First-principles data

crystal	space group	system	method	result	observed
InGa₆As₅Sb₂	Imm2	under 3 GPa	HSE06	calculated smallest valence-to-conduction band gap at the same k-point 0.823 eV	-
SrZn₂O₃	Immm	-	TASK	hole effective mass (harmonic mean over directions) 1.085 mₑ	-
calcium metaborate	Cccm	-	r2SCAN+rVV10	E_form -2.9 eV per atom	CaB2O4 (orthorhombic, Pbcn): formation enthalpy -2031 kJ/mol
hexagonal barium bromide	-	-	r2SCAN+D3(BJ)-ATM	E_form -2.7 eV per atom	BaBr2 (orthorhombic, Pnma): formation enthalpy -757.7 kJ/mol (298 K)
MgLuScIn	F-43m	in the MgLaScIn lattice	WC	electronic DOS in a window of about ±0.2 eV centered on the Fermi energy 0.892 states/eV per atom; mean Fermi velocity ⟨vF⟩ 3.073 10⁵ m/s	-
MgSc₂HfN₄	P2/m	+3% [100] uniaxial strain, lateral dimensions fixed	r2SCAN	total energy per atom referenced to zero strain 13.11 meV atom⁻¹; uniaxial stress (tension positive) 12.11 GPa	-
Sn₄Si₃C	P3m1	-	PBEsol	electronic DOS in a window of about ±0.2 eV centered on the Fermi energy 0.148 states/eV per atom	-
Cd3ZnS4	P3m1	-	r2SCAN	a-axis lattice constant 4.061 Å; c 13.39 Å; volumetric mass density 4.611 g/cm3; average nearest-neighbor distance ⟨dNN⟩ 2.463 Å	-